First-principles data

crystal & space group & case & method & remark & result & measured \\
\hline
MgNbO4 & P-1 & (010) surface & band alignment in G0W0 (on r2SCAN's bands) & - & G₀W₀ ionization energy (IE) of the lowest-energy facet 6.98 eV; electron affinity χ of the lowest-energy surface from G_0W_0 1.69 eV & - \\
rhombohedral perovskite LaGaO$_3$ & - & (11-20)-oriented surface & band alignment in G0W0 (on r2SCAN's bands) & about 1.1 eV less on a face of like energy & G₀W₀ ionization energy (IE) of the lowest-energy facet 7.89 eV; EA (G0W0) 1.84 eV & - \\
α-Ga$_2$O$_3$ & - & (0001)-oriented surface & band alignment in G0W0 (on r2SCAN's bands) & - & G₀W₀ ionization energy (IE) of the lowest-energy facet 8.40 eV; electron affinity χ of the lowest-energy surface from G_0W_0 3.09 eV & Ga2O3 (C2/m): electron affinity = 4 eV (approximate) \\
orthorhombic LiBaYO$_3$ & Cmcm & (130)-oriented surface & band alignment in G0W0 (on r2SCAN's bands) & - & G₀W₀ ionization energy (IE) of the lowest-energy facet 5.35 eV; electron affinity χ of the lowest-energy surface from G_0W_0 0.08 eV & - \\
monoclinic Ge2 Na1 O6 Sc1 & C2/c & (110) surface plane & band alignment in G0W0 (on r2SCAN's bands) & - & G₀W₀ ionization energy (IE) of the lowest-energy facet 9.14 eV; electron affinity χ of the lowest-energy surface from G_0W_0 2.52 eV & - \\
CsK2PdF5 & P4/mbm & (100) surface & band alignment in G0W0 (on r2SCAN's bands) & about 1.0 eV more on a face of like energy & G₀W₀ ionization energy (IE) of the lowest-energy facet 7.59 eV; EA (G0W0) 1.16 eV & - \\
In2Ge2O7 & Fd-3m & (211) surface & band alignment in G0W0 (on r2SCAN's bands) & a learned potential puts a cut that couldn't be used 0.15 J/m² lower & G₀W₀ ionization energy (IE) of the lowest-energy facet 8.88 eV; EA (G0W0) 5.38 eV & - \\
tetragonal Sr$_2$GaTaO$_6$ & I4/m & (001)-oriented surface & band alignment in G0W0 (on r2SCAN's bands) & from the mean of two faces 2.2 eV apart; about 1.9 eV more on a face of like energy & G₀W₀ ionization energy (IE) of the lowest-energy facet 6.60 eV; electron affinity χ of the lowest-energy surface from G_0W_0 0.24 eV & - \\
tetragonal ordered Mg$_{0.75}$Cd$_{0.25}$Te & P-4m2 & (100)-oriented surface & band alignment in G0W0 (on r2SCAN's bands) & - & G₀W₀ ionization energy (IE) of the lowest-energy facet 6.96 eV; EA (G0W0) 3.57 eV & - \\
orthorhombic Ba(BF$_4$)F & Pmn2$_1$ & (010)-oriented surface & band alignment in G0W0 (on r2SCAN's bands) & - & G₀W₀ ionization energy (IE) of the lowest-energy facet 13.21 eV; electron affinity χ of the lowest-energy surface from G_0W_0 0.85 eV & - \\
tetragonal Ag2 Mg1 Si1 Te4 & I-42m & (001) surface plane & band alignment in G0W0 (on r2SCAN's bands) & - & G₀W₀ ionization energy (IE) of the lowest-energy facet 5.62 eV; EA (G0W0) 3.99 eV & - \\
monoclinic Ba$_2$SrWO$_6$ & C2/m & (11-1)-oriented surface & band alignment in G0W0 (on r2SCAN's bands) & from the mean of two faces 1.2 eV apart; about 0.9 eV more on a face of like energy & G₀W₀ ionization energy (IE) of the lowest-energy facet 6.03 eV; EA (G0W0) 1.22 eV & - \\
double perovskite Ba$_2$CaMoO$_6$ & - & (100)-oriented surface & band alignment in G0W0 (on r2SCAN's bands) & edges about 0.4 eV deeper on a face of like energy & G₀W₀ ionization energy (IE) of the lowest-energy facet 6.15 eV; electron affinity χ of the lowest-energy surface from G_0W_0 2.26 eV & - \\
ZnIn2GeN4 & Pc & (010) surface & G0W0 from r2SCAN, with the vacuum from r2SCAN & - & G₀W₀ ionization energy (IE) of the lowest-energy facet 6.20 eV; electron affinity χ of the lowest-energy surface from G_0W_0 4.58 eV & - \\
tetragonal Y$_2$O$_2$Te & I4/mmm & (001)-oriented surface & band alignment in G0W0 (on r2SCAN's bands) & - & G₀W₀ ionization energy (IE) of the lowest-energy facet 7.05 eV; electron affinity χ of the lowest-energy surface from G_0W_0 4.80 eV & - \\
hexagonal Ba$_3$(BO$_3$)As & P6$_3$/mmc & (10-12)-oriented surface & band alignment in G0W0 (on r2SCAN's bands) & about 0.8 eV more on a face of like energy & G₀W₀ ionization energy (IE) of the lowest-energy facet 3.03 eV; EA (G0W0) 0.11 eV & - \\
Ti3GeO8 & Cmmm & (100) surface & band alignment in G0W0 (on r2SCAN's bands) & - & G₀W₀ ionization energy (IE) of the lowest-energy facet 8.31 eV; electron affinity χ of the lowest-energy surface from G_0W_0 5.08 eV & - \\
tetragonal RbClF & I4/mmm & (110)-oriented surface & band alignment in G0W0 (on r2SCAN's bands) & - & G₀W₀ ionization energy (IE) of the lowest-energy facet 8.41 eV; electron affinity χ of the lowest-energy surface from G_0W_0 1.94 eV & - \\